First-principles data

Formula	Symmetry	Case	Method	Remark	Result
ordered Sc0.5Al0.5N	P2/m	V_N^{0} defect (site 3 of 4), 32-atom cell, from the pure elements	HSE06	doubtful: it includes the strain energy of another functional's geometry	formation energy 4.10 eV
Cr3Si4 (chromium silicide)	I4/mmm	(110) facet, 6.4 Å film	HSE06	-	calculated band gap Eg 0.00 eV